First-principles data

RuIr (P4/mmm), (110) surface, 11.4 Å film; DFT (PBE); average DOS within approximately ±0.2 eV of the Fermi level: 1.245 states/eV per atom
KHg2, (110)-oriented film, thickness ≈ 11 Å; DFT (PBEsol) (remark: doubtful); average DOS within approximately ±0.2 eV of the Fermi level: 0.454 states/eV per atom
ThSb (thorium monoantimonide), (001)-oriented film, approximately 13 Å thick, with As on the outermost Sb sites; DFT (PBEsol); average DOS within approximately ±0.2 eV of the Fermi level: 0.827 states/eV per atom
CoCu (P-6m2), (11-20) surface, 6.1 Å film; PW91; average DOS within approximately ±0.2 eV of the Fermi level: 1.095 states/eV per atom; maximum local spin moment: 1.920 μB
β-lithium aluminide(110) surface (Fd-3m, no. 227), t_film = 20.2 Å; DFT (PBE); average DOS within approximately ±0.2 eV of the Fermi level: 0.184 states/eV per atom
PtHgPb4(100) surface (I422, no. 97), t_film = 11.3 Å; r2SCAN meta-GGA; average DOS within approximately ±0.2 eV of the Fermi level: 0.509 states/eV per atom
rock-salt LaSe (Fm-3m), (110) surface, 12.8 Å film; r2SCAN meta-GGA; average DOS within approximately ±0.2 eV of the Fermi level: 0.531 states/eV per atom
CoCuAl2(100) surface (Pmn21, no. 31), t_film = 6.2 Å; DFT (PBE); average DOS within approximately ±0.2 eV of the Fermi level: 0.694 states/eV per atom
PdNiTe4 (C2/m, no. 12); DFT (PBE); average DOS within approximately ±0.2 eV of the Fermi level: 0.511 states/eV per atom
NbWS4 (Cm, no. 8), 2D sheet, 2 ML; DFT-LDA; average DOS within approximately ±0.2 eV of the Fermi level: 0.469 states/eV per atom
Ag2In3(10-10) surface (P-3m1, no. 164), t_film = 12.2 Å; vdW-DF-cx; average DOS within approximately ±0.2 eV of the Fermi level: 0.475 states/eV per atom
La3Y (P63/mmc), (0001) surface, 12.0 Å film; DFT (PBE); average DOS within approximately ±0.2 eV of the Fermi level: 2.112 states/eV per atom
TaNbAsP (Imm2), (010) surface, 10.2 Å film; DFT (PBE); average DOS within approximately ±0.2 eV of the Fermi level: 0.563 states/eV per atom
HfZr2CN2(110) surface (I4mm, no. 107), t_film = 4.6 Å; DFT-LDA; average DOS within approximately ±0.2 eV of the Fermi level: 0.360 states/eV per atom
Ti2Cd (I4/mmm), (110) surface, 10.1 Å film; DFT-LDA; average DOS within approximately ±0.2 eV of the Fermi level: 1.504 states/eV per atom
NbSiAs (P4/nmm); DFT-LDA; average DOS within approximately ±0.2 eV of the Fermi level: 0.201 states/eV per atom
HfSeTe (P3m1, no. 156), 2D sheet, 3 ML; PBE+D3(BJ); average DOS within approximately ±0.2 eV of the Fermi level: 0.215 states/eV per atom
LaNi2As2(100) surface (P4/nmm, no. 129), t_film = 4.2 Å; DFT (PBEsol); average DOS within approximately ±0.2 eV of the Fermi level: 0.589 states/eV per atom
TiSnSe4 (P2/m); r2SCAN meta-GGA; average DOS within approximately ±0.2 eV of the Fermi level: 0.237 states/eV per atom
FeCoNi (Imm2), (100) surface, 4.8 Å film; DFT-LDA (remark: doubtful); average DOS within approximately ±0.2 eV of the Fermi level: 1.303 states/eV per atom; spin polarization around the Fermi energy: -58.52 %
NbPt2Al3 (Pmc21), (110) surface, 11.2 Å film; r2SCAN meta-GGA; average DOS within approximately ±0.2 eV of the Fermi level: 0.493 states/eV per atom
CoNiGeSi3(11-20) surface (R3m, no. 160), t_film = 5.7 Å; r2SCAN meta-GGA; average DOS within approximately ±0.2 eV of the Fermi level: 0.537 states/eV per atom
YTaSi2(010) surface (Pmc21, no. 26), t_film = 5.3 Å; r2SCAN meta-GGA; average DOS within approximately ±0.2 eV of the Fermi level: 0.769 states/eV per atom
L21 Ni2MnSn(110) surface, t_film = 6.3 Å; DFT (PBEsol); average DOS within approximately ±0.2 eV of the Fermi level: 0.587 states/eV per atom; spin polarization around the Fermi energy: -17.55 %; maximum local spin moment: 3.774 μB
Hf4ZrC5(100) surface (C2/m, no. 12), t_film = 9.4 Å; DFT (PBEsol); average DOS within approximately ±0.2 eV of the Fermi level: 0.510 states/eV per atom
Li4Mg(100) surface (C2/m, no. 12), t_film = 6.8 Å; DFT (PBE); average DOS within approximately ±0.2 eV of the Fermi level: 0.566 states/eV per atom
CoNiGeSi(010) surface (Pmc21, no. 26), t_film = 5.8 Å; DFT (PBEsol); average DOS within approximately ±0.2 eV of the Fermi level: 0.501 states/eV per atom
SnPbS2, (110)-oriented film, around 12 Å thick, {100} surface in the parent cubic setting, substitutional Hg on the outermost Pb sites; rev-vdW-DF2; average DOS within approximately ±0.2 eV of the Fermi level: 0.279 states/eV per atom
fcc palladium(111) surface, t_film = 11.4 Å; DFT (PBEsol); average DOS within approximately ±0.2 eV of the Fermi level: 2.325 states/eV per atom
rutile vanadium dioxide(100) surface, t_film = 9.1 Å; DFT (PBE); average DOS within approximately ±0.2 eV of the Fermi level: 0.384 states/eV per atom; spin polarization around the Fermi energy: 99.07 %; maximum local spin moment: 1.337 μB
Si5CGe4(11-20) surface (R3m, no. 160), t_film = 5.6 Å; DFT-LDA; average DOS within approximately ±0.2 eV of the Fermi level: 0.330 states/eV per atom
CaF2-type platinum dialuminide; PW91; average DOS within approximately ±0.2 eV of the Fermi level: 0.398 states/eV per atom; mean carrier speed at the Fermi energy: 9.861 10⁵ m/s